Simulation summary

Compound  Symmetry  Case  Method  Calculated band gap [eV]
Mg2ZrTiO6  R3  -  PBEsol+DMFT  4.9
rhombohedral NiPd2Sn4  R-3m, no. 166  +1.5% uniaxial strain along [1-100]  r2SCAN  0.0